Computed values

We ran DFT (r2SCAN) on AlLa2P3 (space group No. 62) and found that its density is 4.65 g/cm³ and its cohesive energy is 5.03 eV/atom.